Calculated properties

## wurtzite silicon carbide
DFT (PBE) results
structural energy difference relative to the Imm2 form: -597.0 meV/atom

## akimotoite (magnesium metasilicate) in R3̄, #148
MS2 results
structural energy difference relative to the Imm2 form: -142.2 meV/atom

## indium(III) telluride in P3m1, #156
r2SCAN+D3(BJ) results
remark: doubtful: it includes the strain energy of another functional's geometry
structural energy difference relative to the Imm2 form: 256.7 meV/atom

## wurtzite tin carbide
PET-MAD-S 1.6 (machine-learned potential) results
remark: doubtful: it includes the strain energy of another functional's geometry
structural energy difference relative to the Imm2 form: -299.2 meV/atom